crystal  space group  functional  remark  energy relative to the I41md order [meV/atom]
ZrSnO4  Pmmm  r2SCAN50  doubtful: it includes the strain energy of another functional's geometry  -21.23
PtAlO₄  Pmmm, no. 47  RPA@r2SCAN  -  109.7
Hf₄CO  Pmmm, no. 47  DFT-HSE06  doubtful: it includes the strain energy of another functional's geometry  10.62
IrAlO₄  Cmmm, no. 65  MACE-MPA-0 (machine-learned potential)  -  31.81